Simulation summary

Li<sub>2</sub>MnF<sub>5</sub> (space group C2/c) / r²SCAN+U / field gradient Vzz (Li): -0.058 ×10²¹ V/m² / field gradient's asymmetry (Li): 0.78 / quadrupole coupling size (Li): 0.056 MHz / highest NQR line (Li): 0.031 MHz / field gradient Vzz (Mn): -5.80 ×10²¹ V/m² / field gradient's asymmetry (Mn): 0.21
LaPd3O4 (space group Pm-3n) / r²SCAN / permittivity at 633 nm (ε1): 4.7 / permittivity at 633 nm (ε2): 7.0
Sr<sub>2</sub>GaSbO<sub>6</sub> (space group P2<sub>1</sub>/c) / r²SCAN shifted to the HSE06 gap / refractive index at long wavelengths: 1.93 / electronic permittivity: 3.72 / refractive index at 589 nm: 1.97 / birefringence at long wavelengths: 0.011 / birefringence at 589 nm: 0.012 / Abbe number: 34
Y<sub>3</sub>Se<sub>2</sub>S<sub>2</sub> (space group C2/m) / r²SCAN+rVV10 / elastic constant (C44): 35.0 GPa / elastic constant (C55): 35.4 GPa / elastic constant (C66): 53.1 GPa / elastic constant (C15): 5.5 GPa / elastic constant (C25): -7.3 GPa / elastic constant (C35): 22.7 GPa
ScIr4B (space group P6/mmm) / r²SCAN / interband ε2 (3 eV): 20 / interband ε2 (5 eV): 6.8
Li<sub>2</sub>NdGdF<sub>8</sub> (space group I-4) / r²SCAN / distance to the next conduction band of its spin: 0.00 eV / distance to the conduction bottom of the other spin: 1.69 eV / hole mass: 25 m_e / hole density of states mass: 16 m_e / effective density of valence states at 300 K: 1.7e+21 per cm³ / distance to the next valence band of its spin: 0.00 eV
La<sub>2</sub>MgNi<sub>2</sub> (space group Cmmm) / r²SCAN / quadrupole coupling size (Mg): 4.55 MHz / highest NQR line (Mg): 1.34 MHz / field gradient Vzz (Ni): 4.88 ×10²¹ V/m² / field gradient's asymmetry (Ni): 0.36 / quadrupole coupling size (Ni): 19.1 MHz / highest NQR line (Ni): 9.75 MHz
Sr<sub>3</sub>VO<sub>6</sub> (space group Cmc2<sub>1</sub>) / r²SCAN shifted to the HSE06 gap / refractive index at long wavelengths: 1.99 / electronic permittivity: 3.96 / refractive index at 589 nm: 2.37 / birefringence at long wavelengths: 0.483 / birefringence at 589 nm: 1.302 / onset of direct absorption at 1 per μm: 2.34 eV
low-temperature clinopyroxene LiCrSi<sub>2</sub>O<sub>6</sub> / r²SCAN+U / electron effective mass: 8.00 electron masses
Fe2Ti3V(PO4)6 (space group P1) / HSE06 / computed least direct gap: 1.58 eV
MgAg2Ga (space group P63/mmc) / r²SCAN / wavelength (dip in reflectance): 480 nm / reflectance (dip in reflectance): 57 %
SrFePoO<sub>6</sub> (space group C2) / HSE06 / computed band gap: 1.88 eV
Cs2Ni2PdS4 (space group Fmmm) / r²SCAN+rVV10 shifted to the HSE06 gap / refractive index at 589 nm (along a): 2.68 / refractive index at 589 nm (along b): 2.83 / refractive index at 589 nm (along c): 2.60
Sc2HfNi4Ge4 (space group Immm) / r²SCAN / mean Bader basin volume (Sc): 10.4 Å³ / mean Bader basin volume (Hf): 14.6 Å³ / mean Bader basin volume (Ni): 13.4 Å³ / mean Bader basin volume (Ge): 18.4 Å³
Hf<sub>2</sub>NbZn<sub>6</sub> (space group P6/mmm) / r²SCAN / mean interband ε2 from 800 to 2500 nm: 27
Rb<sub>3</sub>ReBr<sub>2</sub>F<sub>6</sub> (space group C2/m) / r²SCAN / distance to the next valence band of its spin: 0.01 eV / distance to the valence top of the other spin: 0.14 eV
C<sub>6</sub>H<sub>17</sub>Cl<sub>3</sub>GeO<sub>2</sub>P<sub>2</sub> (space group P-1) / r²SCAN with spin–orbit coupling / valence spin splitting: 0.00 meV / valence spin splitting coefficient α: 0.00 eV Å / conduction spin splitting: 0.00 meV / conduction spin splitting coefficient α: 0.00 eV Å
HfMnP (space group Pnma) / r²SCAN / shear modulus: 119 GPa / Young's modulus: 292 GPa / Poisson ratio: 0.23 / density: 10.2 g/cm³ / hydrostatic bulk modulus: 177 GPa / universal anisotropy index: 0.30
Ca<sub>2</sub>Pt<sub>4</sub>Zn<sub>5</sub> (space group Fmmm) / r²SCAN / mean Bader charge (Ca): 1.46 e / mean Bader charge (Pt): -1.10 e / mean Bader charge (Zn): 0.30 e
Zr<sub>2</sub>AgC (space group Cmcm) / r²SCAN / reflectance (450 nm): 43 % / reflectance (550 nm): 48 % / reflectance (633 nm): 55 % / reflectance (650 nm): 55 %
LuCu<sub>4</sub>Al<sub>8</sub> (space group I4/mmm) / r²SCAN / quadrupole coupling size (Cu): 11.3 MHz / highest NQR line (Cu): 5.93 MHz
LiCrVO<sub>4</sub> (space group Imma) / r²SCAN+U / electron mass (along a): 3.0 m_e / electron mass (along c): 3.9 m_e / electron mass (along b): 7.5 m_e
La<sub>2</sub>MgPd<sub>4</sub>Ge<sub>3</sub> (space group P-4m2) / r²SCAN / interband ε2 (0.5 eV): 92 / interband ε2 (0.75 eV): 50 / interband ε2 (1 eV): 24 / interband ε2 (1.25 eV): 20 / interband ε2 (1.5 eV): 15 / interband ε2 (2 eV): 12
NbV2Pt (space group P42/mmc) / r²SCAN / volume: 15.2 Å³ per atom
Ca<sub>2</sub>BiF<sub>2</sub> (space group I4/mmm) / r²SCAN / plasma frequency: 4.88 eV / rms Fermi velocity: 12.4 ×10⁵ m/s / resistivity times mean free path: 25.6 ×10⁻¹⁶ Ω m² / lowest plasma frequency: 0.11 eV / highest plasma frequency: 5.98 eV / resistivity times mean free path along best axis: 17.1 ×10⁻¹⁶ Ω m²
BaU<sub>2</sub>Te<sub>5</sub> (space group I4/mcm) / r²SCAN+rVV10 / distance to the next valence band of its spin: 0.10 eV
MnHfBr<sub>6</sub> (space group P-31c) / r²SCAN+U+rVV10 / sizes of spin moments (with spin-orbit coupling, Mn): 4.55 μB
GdRh2Si2 (space group I4/mmm) / r²SCAN / field gradient Vzz (Si): 1.04 ×10²¹ V/m² / field gradient's asymmetry (Si): 0.00
LaMg<sub>5</sub>Sn<sub>2</sub> (space group Immm) / r²SCAN / width of hyperbolic range: 0.00 eV / mean interband ε2 from 800 to 2500 nm: 39
Mn3O4 (space group I41/amd) / r²SCAN+U / electron effective mass: 1.40 electron masses
CuMgSi<sub>4</sub>O<sub>10</sub> (space group P4/ncc) / r²SCAN / magnetic moment: 0.06 μB per atom
SrCa<sub>2</sub>SnTe<sub>4</sub> (space group P2/m) / r²SCAN+rVV10 / field gradient Vzz (Sr): -0.35 ×10²¹ V/m² / field gradient's asymmetry (Sr): 0.21 / quadrupole coupling size (Sr): 2.57 MHz / highest NQR line (Sr): 0.426 MHz / field gradient Vzz (Sn): -0.79 ×10²¹ V/m² / field gradient's asymmetry (Sn): 0.20